DFT results

At the DFT (LDA) level, neutral hydrogen at an interstitial site (H_i) in F4Ge2O (Cc, monoclinic) (28-atom simulation cell, with respect to the elemental phases) (remark: doubtful: it includes the strain energy of another functional's geometry) shows a defect formation energy of 0.3 eV.